DFT results

r2SCAN predicts that the Be_Al defect in zinc-blende aluminum phosphide (F-43m) has a Be–P nearest-neighbour bond length for charge -1 of 2.24 angstrom and an off-center distance of the Be dopant, charge state -1 of 0.02 angstrom.
HSE06 gives the Be_In defect in zinc-blende indium phosphide (F-43m) a Be–P nearest-neighbour bond length for charge -1 of 2.27 angstrom and an off-center distance of the Be dopant, charge state -1 of 0.05 angstrom.